compound & space group & case & functional & remark & result \\
\hline
ScAuO3 & Cmmm & Zn substituting for Au (site 2 of 2), 1 in 6 & DFT (r2SCAN) & - & total spin moment per cell 1 μB; max. atomic spin moment m$_{s}$ 0.183 μB \\
ZnN$_{6}$ & P1, no. 1 & $\mathrm{Ni_{Zn}}$, 1/4 substitution & DFT (r2SCAN) & - & total spin moment per cell 2 μB; max. atomic spin moment m$_{s}$ 1.574 μB \\
AgAlS$_{2}$ & P3m1, no. 156 & $\mathrm{Bi_{Ag}}$, 1/9 substitution & PBEsol+SOC & - & total spin moment per cell 0.001 μB; max. atomic spin moment m$_{s}$ 0.000 μB \\
benitoite-type BaSi$_{4}$O$_{9}$ & - & $\mathrm{Zn_{Si}}$ (6-fold site), 1/8 substitution & r2SCAN+D3(BJ)-ATM & - & total spin moment per cell 2 μB; max. atomic spin moment m$_{s}$ 0.253 μB \\
Ga3Al5P5As3 & Cm & Si substituting for Al (site 2 of 5), 10% Si & hybrid DFT (HSE06) & doubtful & total spin moment per cell 0.000 μB; max. atomic spin moment m$_{s}$ 0.000 μB \\
Mn$_{2}$Cl$_{2}$BrI & Cm, no. 8 & $\mathrm{V_{Cl}}$ (q = 0) (site 2 of 2), cell size N$_{atoms}$ = 24 & hybrid DFT (HSE06) & - & total spin moment per cell 1 μB; max. atomic spin moment m$_{s}$ 4.628 μB \\
CoAuAgSn2 & P3m1 & neutral Au vacancy, 30-atom cell & DFT-PBEsol & doubtful & total spin moment per cell 0.000 μB \\
MgTl$_{2}$SnTe$_{4}$ & I$\bar{4}$2m, no. 121 & $\mathrm{Sb_{Sn}}$, 1/4 substitution & DFT (r2SCAN) & - & total spin moment per cell 1 μB; max. atomic spin moment m$_{s}$ 0.131 μB \\
KBiS2 & P-3m1 & neutral Bi-on-S antisite, 36-atom cell & WC & doubtful & total spin moment per cell 1 μB \\
cristobalite-type GeO$_{2}$ & P4$_{1}$2$_{1}$2, no. 92 & $\mathrm{Ni_{Ge}}$, 1/8 substitution & DFT-PBEsol & - & total spin moment per cell 4 μB; max. atomic spin moment m$_{s}$ 1.971 μB \\
Ti$_{5}$Si$_{3}$ & P6$_{3}$/mcm, no. 193 & $\mathrm{Cr_{Ti}}$ (15-fold site), 1/20 substitution & hybrid DFT (HSE06) & doubtful & total spin moment per cell 2.642 μB \\
B-type Gd$_{2}$O$_{3}$ & - & $\mathrm{Eu_{Gd}}$ (site 2 of 3), 1/12 substitution & DFT (r2SCAN) & - & total spin moment per cell 83 μB; max. atomic spin moment m$_{s}$ 6.917 μB \\
gamma-WO$_{3}$ & - & $\mathrm{As_{W}}$ (site 2 of 2), 1/8 substitution & DFT (r2SCAN) & doubtful & total spin moment per cell 0.333 μB; max. atomic spin moment m$_{s}$ 0.041 μB \\
Mn$_{2}$GeI$_{6}$ & - & $\mathrm{Mn_{Ge}}$ (q = 0) in a sheet, cell size N$_{atoms}$ = 36 & DFT (r2SCAN) & not the ground state & total spin moment per cell 45 μB; max. atomic spin moment m$_{s}$ 4.664 μB \\
ordered Mg$_{0.375}$Zn$_{0.625}$S & P3m1, no. 156 & $\mathrm{P_{S}}$ (site 5 of 8), 1/24 substitution & DFT (r2SCAN) & - & total spin moment per cell 1 μB; max. atomic spin moment m$_{s}$ 0.463 μB \\
Ni$_{5}$Si & Cmmm, no. 65 & $\mathrm{N_{i}}$ (q = 0), cell size N$_{atoms}$ = 36 & HSEsol & doubtful & total spin moment per cell 17.8 μB \\
Ga$_{2}$Se$_{2}$Te & I4$_{1}$md, no. 109 & $\mathrm{Ag_{Ga}}$, 1/12 substitution & DFT-PBEsol & doubtful & total spin moment per cell 0.329 μB; max. atomic spin moment m$_{s}$ 0.107 μB \\
CaWO$_{4}$ & C2/c, no. 15 & $\mathrm{Ti_{W}}$, 1/4 substitution & mBJ & - & total spin moment per cell 2 μB; max. atomic spin moment m$_{s}$ 0.768 μB \\
KVS$_{2}$O$_{8}$ & C2/m, no. 12 & $\mathrm{H_{i}}$ (q = 0), cell size N$_{atoms}$ = 36 & mBEEF & - & total spin moment per cell 7 μB; max. atomic spin moment m$_{s}$ 2.251 μB \\
beta-cristobalite SiO$_{2}$ & I$\bar{4}$2d, no. 122 & $\mathrm{Pd_{Si}}$, 1/16 substitution & MN15-L & - & total spin moment per cell 2 μB; max. atomic spin moment m$_{s}$ 0.947 μB \\
La2SiO5 & P21/c & Ti substituting for La (8-fold site), 1 in 8 & r2SCAN+D3(BJ)-ATM & - & total spin moment per cell 1 μB; max. atomic spin moment m$_{s}$ 0.734 μB \\
Cs$_{2}$PdSeTe & Cm, no. 8 & $\mathrm{As_{Te}}$, 1/7 substitution & vdW-DF2 & - & total spin moment per cell 1 μB; max. atomic spin moment m$_{s}$ 0.232 μB \\
MnCl$_{2}$Br$_{2}$ & P$\bar{1}$, no. 2 & $\mathrm{Bi_{Mn}}$, 1/6 substitution & mTASK & - & total spin moment per cell 14 μB; max. atomic spin moment m$_{s}$ 3.657 μB \\
SrH$_{2}$O$_{2}$ & Pnma, no. 62 & $\mathrm{K_{Sr}}$, 1/8 substitution & MVS & - & total spin moment per cell 0.997 μB; max. atomic spin moment m$_{s}$ 0.183 μB \\